Simulation summary

compound; symmetry; case; functional; mean outward shift of the defect site's first shell of neighbours [Å]; largest shift of a host atom [Å]
GeN4Si2; Pm, no. 6; neutral vacant Ge site (Vac_Ge) (site 2 of 2), supercell size: 28 atoms; PBE; 0.010; 0.159
CuAu-ordered InAlAs2; P-4m2; neutral In vacancy, under -2.4% of biaxial strain in the (001) plane, 32-atom cell; PBEsol; -0.383; 0.516
zinc-blende aluminium phosphide; F-43m, no. 216; neutral vacant Al site (Vac_Al), supercell size: 32 atoms; PBEsol; -0.098; 0.098
BaPtZnGa; R3m; neutral Ba vacancy, 32-atom cell; PBEsol; -0.018; 0.646
wurtzite SnC; P63mc; neutral C vacancy, 36-atom cell; PBEsol; -0.076; 0.078
titanium molybdenum silicide (TiMoSi2); Pmn21, no. 31; neutral Mo on the Ti site (Mo_Ti), supercell size: 32 atoms; PBE; -0.011; 0.048
orthorhombic PdSe2; Pbca; neutral Se vacancy, 24-atom cell; rVV10; -0.020; 0.216
intermetallic Cu5Zn8; I-43m, no. 217; neutral vacant Zn site (Vac_Zn) (11-fold site), supercell size: 26 atoms; PBE; -0.105; 0.520
tungsten titanium carbide (WTi3C4); R-3m, no. 166; neutral vacant C site (Vac_C) (next to 3 Ti and 3 W), supercell size: 32 atoms; PBEsol; 0.056; 0.062
Ba3CaCl4F4; I4mm, no. 107; neutral vacant Cl site (Vac_Cl) (13-fold site), supercell size: 24 atoms; r2SCAN; -0.049; 0.202
intermetallic Mn2IrPd; C2/m, no. 12; neutral vacant Mn site (Vac_Mn), supercell size: 32 atoms; PBEsol; -0.016; 0.060
SSe3W2; P3m1, no. 156; neutral vacant S site (Vac_S), supercell size: 24 atoms; PBE+D3(BJ); -0.047; 0.054
magnesium sulphide (MgS); P63mc, no. 186; neutral vacant Mg site (Vac_Mg) (site 1 of 2), supercell size: 32 atoms; PBEsol; 0.191; 0.335
hafnium zirconium titanium oxide (HfZr2TiO8); Pm, no. 6; neutral vacant Zr site (Vac_Zr) (site 2 of 2), supercell size: 24 atoms; PBEsol; 0.131; 0.358
gallium aluminum oxide (Ga3AlO6); R3, no. 146; neutral Al on the Ga site (Al_Ga) (site 3 of 3), supercell size: 40 atoms; PBEsol; -0.052; 0.064
MoSi2-type CuHf2; -; neutral Hf on the Cu site (Hf_Cu), supercell size: 27 atoms; r2SCAN; 0.025; 0.077